Computed values

Compound; Space group; System; Theory; Remark; Result; measured
Zn3Si; Cmmm; -; DFT-HSE06; -; "DOS within ~0.2 eV of EF 0.280 states/eV per atom; ⟨vF⟩ 12.28 10⁵ m/s"; -
hcp Pd; -; -; DFT (LDA); -; "DOS within ~0.2 eV of EF 2.293 states/eV per atom; shear modulus (VRH average) 46.32 GPa; Young's modulus E in the Hill approximation 130.0 GPa; elastic constant C11 305.0 GPa; elastic constant C12 213.6 GPa; elastic constant C13 163.6 GPa"; "Pd (Fm-3m): shear modulus = 48 GPa (polycrystal, 298 K); Pd (fcc, Fm-3m): Young's modulus = 121 GPa (293 K, dynamic)"
FeMnO2; P4/mmm; -; DFT-HSE06; -; "DOS within ~0.2 eV of EF 0.172 states/eV per atom; spin polarization P close to the Fermi level -47.61 %; max. atomic spin moment ms 3.988 μB"; -
Hg2GeSiBi4; I-4; -; r2SCAN+rVV10+SOC; -; DOS within ~0.2 eV of EF 0.142 states/eV per atom; -
Hf2TaSe4Te2; C2/m; -; rev-vdW-DF2; doubtful; DOS within ~0.2 eV of EF 0.379 states/eV per atom; -
InCuY; P63/mmc; -; vdW-DF-C09; -; DOS within ~0.2 eV of EF 0.624 states/eV per atom; -
Al2Pt3Mo; P4/mmm; -; DFT-r2SCAN; -; DOS within ~0.2 eV of EF 0.465 states/eV per atom; -
LaNb2Ru3; P4/mmm; +2.4% biaxial strain in the (100) plane, other dimensions held; DFT-HSE06; -; "DOS within ~0.2 eV of EF 0.543 states/eV per atom; ΔE vs. the undeformed cell 25.82 meV per atom; average in-plane stress (tensile positive) 9.047 GPa"; -
SiP; I4mm; -; DFT-HSE06; -; "DOS within ~0.2 eV of EF 0.164 states/eV per atom; ⟨vF⟩ 17.08 10⁵ m/s"; -
Ni2RhMgC; P4/mmm; -; DFT-HSE06; -; DOS within ~0.2 eV of EF 0.330 states/eV per atom; -
Sn3InLa6; Pmm2; -; DFT-r2SCAN; doubtful: it relaxed to a cell whose proportions differ from the given one's by over 8%; DOS within ~0.2 eV of EF 0.940 states/eV per atom; -
InAuBaGe2; I-4m2; -; DFT (LDA); -; DOS within ~0.2 eV of EF 0.261 states/eV per atom; -